Calculated properties

| Crystal | Space group | System | Method | Remark | Result |
|---|---|---|---|---|---|
| Zr6FeSb2 | P31m | Sc substituting for Zr (14-fold site), 1 in 18 | r2SCAN | - | near-Fermi-level density of states (DOS, window half-width ≈ 0.4 eV) 0.911 states/eV per atom |
| Ba2CaLa3Ge3Sn3 | C2 | - | HSE06 | - | near-Fermi-level density of states (DOS, window half-width ≈ 0.4 eV) 0.579 states/eV per atom |
| CrP | P-6m2 | S substituting for P, 25% S | vdW-DF-cx | - | near-Fermi-level density of states (DOS, window half-width ≈ 0.4 eV) 0.592 states/eV per atom |
| TaWS2Se2 | Pm | - | rev-vdW-DF2 | - | near-Fermi-level density of states (DOS, window half-width ≈ 0.4 eV) 0.403 states/eV per atom |
| IrGe4 | P3_121 | point defect Be_Ir, 1 of 6 replaced | HSE06 | - | near-Fermi-level density of states (DOS, window half-width ≈ 0.4 eV) 0.222 states/eV per atom |
| LaIr | P6_3/mmc | point defect Y_La, 1 of 16 replaced | HSE06 | - | near-Fermi-level density of states (DOS, window half-width ≈ 0.4 eV) 0.334 states/eV per atom |
| Ti2VPd | Ama2 | - | r2SCAN | - | near-Fermi-level density of states (DOS, window half-width ≈ 0.4 eV) 1.001 states/eV per atom |
| Ba2PdAu3Zn4 | P-4m2 | point defect Ga_Au (4-fold site), 1 of 12 replaced | LDA | - | near-Fermi-level density of states (DOS, window half-width ≈ 0.4 eV) 0.464 states/eV per atom |
| Nb2Pd9Bi | P4/mmm | point defect v_Nb⁰, supercell of 24 atoms | r2SCAN | - | near-Fermi-level density of states (DOS, window half-width ≈ 0.4 eV) 0.435 states/eV per atom |
| AuCu2GaS4 | I-42m | - | HSE06 | - | near-Fermi-level density of states (DOS, window half-width ≈ 0.4 eV) 0.475 states/eV per atom |
| Ti2NiSi2 | P4/mbm | - | HISS | - | near-Fermi-level density of states (DOS, window half-width ≈ 0.4 eV) 0.332 states/eV per atom |
| LaAg2Al2 | P4/nmm | - | vdW-DF | - | near-Fermi-level density of states (DOS, window half-width ≈ 0.4 eV) 0.636 states/eV per atom |
| Y2Pd3PtGe4 | C222 | - | PBEsol | - | near-Fermi-level density of states (DOS, window half-width ≈ 0.4 eV) 0.497 states/eV per atom |
| inverse Heusler Mn2CoGa | F-43m | point defect Cu_Mn (next to 4 Co and 4 Mn), 1 of 16 replaced | PBEsol | doubtful | near-Fermi-level density of states (DOS, window half-width ≈ 0.4 eV) 0.627 states/eV per atom; degree of spin polarisation around E_F 36.81 %; net spin magnetic moment per cell 10.68 μB; largest atomic spin magnetic moment 2.644 μB |
| orthorhombic CaNbO3 | - | - | MS-PBEl | - | near-Fermi-level density of states (DOS, window half-width ≈ 0.4 eV) 0.347 states/eV per atom |
| Sn8Si7C | P1 | point defect v_Sn⁰ (site 2 of 8), supercell of 32 atoms | HSE03 | - | near-Fermi-level density of states (DOS, window half-width ≈ 0.4 eV) 0.212 states/eV per atom |
| Hf4IrAs | P4/mcc | point defect Ga_As, 1 of 4 replaced | optPBE-vdW | - | near-Fermi-level density of states (DOS, window half-width ≈ 0.4 eV) 0.918 states/eV per atom |
| MgInBi | Pnma | point defect Bi_In⁰, supercell of 24 atoms | PBEsol | - | near-Fermi-level density of states (DOS, window half-width ≈ 0.4 eV) 0.335 states/eV per atom |
| CoPd | P-6m2 | point defect Al_Co (next to 9 Co and 3 Pd), x_Al = 6.25% | v2-sregTM | - | near-Fermi-level density of states (DOS, window half-width ≈ 0.4 eV) 0.947 states/eV per atom; degree of spin polarisation around E_F -60.95 %; net spin magnetic moment per cell 31.2 μB; largest atomic spin magnetic moment 2.065 μB |
| Zr2S3 | P-31c | point defect Ti_Zr (site 2 of 3), 1 of 16 replaced | r2SCAN+SOC | - | near-Fermi-level density of states (DOS, window half-width ≈ 0.4 eV) 0.442 states/eV per atom |
| TaV2Pt | Ama2 | - | SCAN+rVV10 | - | near-Fermi-level density of states (DOS, window half-width ≈ 0.4 eV) 1.077 states/eV per atom |
| ZrGaSe | P4/nmm | point defect Ga_Zr⁰, supercell of 24 atoms | r2SCAN | - | near-Fermi-level density of states (DOS, window half-width ≈ 0.4 eV) 0.441 states/eV per atom |
| Hf2WTiO8 | C2 | point defect v_O⁰ (next to 2 Hf and 1 Ti), supercell of 36 atoms | r2SCAN | - | near-Fermi-level density of states (DOS, window half-width ≈ 0.4 eV) 0.226 states/eV per atom; degree of spin polarisation around E_F 79.80 %; net spin magnetic moment per cell 5.965 μB; largest atomic spin magnetic moment 0.696 μB |
| D022 TaAl3 | - | point defect Pd_Ta, 1 of 9 replaced | WC | - | near-Fermi-level density of states (DOS, window half-width ≈ 0.4 eV) 0.226 states/eV per atom |